Calculated properties

O-deficient, Sr-doped monoclinic Hf0.75Zr0.25O2 (P21/c), 3.12% of cation sites holding Sr and 1.56% of O sites empty for charge neutrality, stress-free, one quasi-random Hf23Zr8SrO63 cell; r2SCAN+rVV10; density: 8.870 g/cm³; effective polar phonon frequency: 340 cm-1
wurtzite Al0.75Sc0.25N alloyed with Y at 16.7% of the cation sites, (0001) film at -1% biaxial strain, one quasi-random Al28Sc12Y8N48 cell; r2SCAN+rVV10; density: 3.793 g/cm³; effective polar phonon frequency (perpendicular to c): 569 cm-1; effective polar phonon frequency (along c): 460 cm-1
Zr-doped wurtzite Zn0.67Mg0.33O with Zr on 4.17% of cation sites and charge-compensating vacancies on 4.17% of cation sites, stress-free, one quasi-random Zn28Mg16Zr2O48 cell; r2SCAN+rVV10; density: 4.682 g/cm³; effective polar phonon frequency (perpendicular to c): 442 cm-1; effective polar phonon frequency (along c): 323 cm-1
HfO2 (monoclinic, P21/c), clamped to the polar phase's (101) plane at -2% biaxial strain, in its own lowest orientation; r2SCAN+rVV10 (remark: the monoclinic phase is strongly distorted); density: 10.097 g/cm³; effective polar phonon frequency: 252 cm-1
tetragonal (P42/nmc) HfO2 with Y on 12.5% of the cation sites and compensating vacancies on 3.12% of the O sites, clamped to the polar phase's (111) plane at 0% biaxial strain, in its own lowest orientation, one quasi-random Hf28Y4O62 cell; r2SCAN+rVV10 (remark: the tetragonal cell is distorted, and is tetragonal only on average); density: 9.828 g/cm³; effective polar phonon frequency: 238 cm-1
wurtzite AlN alloyed with Sc at 25% of the cation sites, (0001) film at +1% biaxial strain, one quasi-random Al36Sc12N48 cell; r2SCAN+rVV10; density: 3.336 g/cm³; effective polar phonon frequency (perpendicular to c): 616 cm-1; effective polar phonon frequency (along c): 499 cm-1
amorphous Na2Si2O5; r2SCAN+rVV10 (remark: a learned potential made the glass); density: 2.49 g/cm³
t-ZrO2 (space group P42/nmc) with 3.12% Sn on cation sites and 1.56% uncompensated V_O per O site, stress-free, one quasi-random Zr31SnO63 cell; r2SCAN+rVV10; density: 6.099 g/cm³; effective polar phonon frequency: 212 cm-1
tetragonal P42/nmc ZrO2 with Li substituting 6.25% of the cation sites and charge-compensating vacancies on 4.69% of the O sites, stress-free, one quasi-random Zr30Li2O61 cell; r2SCAN+rVV10; density: 5.800 g/cm³; effective polar phonon frequency: 235 cm-1
tetragonal (P42/nmc) Hf0.5Zr0.5O2 with Si on 6.25% of the cation sites, clamped to the polar phase's (001) plane at -2% biaxial strain, in its own lowest orientation, one quasi-random Hf15Zr15Si2O64 cell; r2SCAN+rVV10 (remark: the tetragonal cell is distorted, and is tetragonal only on average); density: 7.985 g/cm³; effective polar phonon frequency: 288 cm-1
tetragonal (P42/nmc) Hf0.5Zr0.5O2 with La on 6.25% of the cation sites and P on 6.25% of the cation sites, stress-free, one quasi-random Hf14Zr14La2P2O64 cell; r2SCAN+rVV10 (remark: the tetragonal cell is distorted, and is tetragonal only on average); density: 7.827 g/cm³
Pca2₁ HfO2 with 3.12% Mg on cation sites, compensated by vacancies on 1.56% of O sites, (001) film at +3% biaxial strain, one quasi-random Hf31MgO63 cell; r2SCAN+rVV10; density: 9.851 g/cm³; effective polar phonon frequency: 271 cm-1